Simulation summary

compound	case	functional	remark	result
Rh vacancy on Rh-terminated Pnma Rh2Si(100)	most stable bulk-truncated termination	RPBE + transition-state theory with r2SCAN vibrations	the same calculation in r2SCAN missed its lab check on pure metals' adatoms; a lower form of the defect may exist	log10 of the defect's own diffusion coefficient in cm²/s at 300 °C (along [010]) -7.6; log10 of the surface mass-transport diffusivity δD in cm³/s at 100 °C (along [010], stoichiometric crystal) -21.8; log10 of the surface mass-transport diffusivity δD in cm³/s at 300 °C (along [010], stoichiometric crystal) -18.0; log10 of the surface mass-transport diffusivity δD in cm³/s at 400 °C (along [010], stoichiometric crystal) -17.0
bare W(110) slab	reaction [CH3O3S]* + MoCl5 → Cl* + [CH3O3S]MoCl4* at a full inhibitor layer of methanesulfonic acid (bound by MeSO3H → CH3SO3* + ½ H2; 6.1 per nm²), 1.48 nm² supercell	r2SCAN+rVV10	not checked against measurements; from a constrained structure, not a true saddle	transition-state energy (relative to the separated reactants) 2.39 eV